Computed values

At the DD-RSH-CAM level, Be on Zn's site in Zn4SeS3 (space group P-43m) (an ordered alloy) shows a Be–S nearest-neighbour bond length for charge 0 of 2.15 angstrom and a Be displacement from the ideal lattice site, charge state 0 of 0.01 angstrom.